First-principles data

Calculations on HgCd2 [P63/mmc] with r2SCAN+rVV10 yield a magnetic moment of 0.0 μB per atom.
With r²SCAN, we obtain for TiMo3N4 [P-6m2] a magnetic moment of 0.0 μB per atom.
Calculations on KCu2Au3 [P6/mmm, hexagonal] with r²SCAN yield a magnetic moment of 0.0 μB per atom.
Calculations on Tl2Cd2ZnS4 [Ibam, orthorhombic] with r2SCAN+rVV10 yield a magnetic moment of 0.0 μB per atom.
With HSEsol, we obtain for KAuS [Ccc2] a magnetic moment of 0.0 μB per atom.
Calculations on Ac4Si3 [I-43d, cubic] with r²SCAN yield a magnetic moment of 0.0 μB per atom.
Calculations on CaScAsF2 [P3m1, trigonal] with r²SCAN yield a magnetic moment of 0.0 μB per atom.
With r²SCAN, we obtain for CaPtO3 [Cmcm] a magnetic moment of 0.0 μB per atom.